| compound | symmetry | theory | lowest optical phonon at the zone centre (negative if imaginary) [cm⁻¹] |
|---|---|---|---|
| InAu2Bi | Pmmn | PBEsol | 24.39 |